Calculated properties

Formula; System; Method; Remark; Typical distance from Al to the nearest Al [Å]; Typical distance from Al to the nearest O [Å]; Typical distance from Al to the nearest Ti [Å]; Typical distance from O to the nearest O [Å]; Typical distance from O to the nearest Ti [Å]; Typical distance from Ti to the nearest Ti [Å]
Ti60Al15O25 as a non-crystalline solid; melt-quenched; PBEsol; a learned potential made the glass; 2.70; 3.21; 2.64; 2.59; 1.99; 2.70